Computed values

Within r²SCAN+rVV10, a loss peak (mostly the O-H stretch of hydrogen-bonded OH bonded to Si) in the infrared difference spectrum (after less before, reacting groups only, field normal to the surface, 20 cm-1 line width) of the step O-MoOCl3* + H2O → O-MoOCl2(OH)* + HCl (earlier: MoOCl4 binds at O-H and loses Cl as HCl) on (101) surface of α-cristobalite SiO2 with 4.9 Q³ silanols/nm² (1.6 nm² cell) (remark: such values missed their lab check in r2SCAN+rVV10; the product may have lower forms) is found to have a vibrational frequency in the harmonic approximation of 3677 cm-1.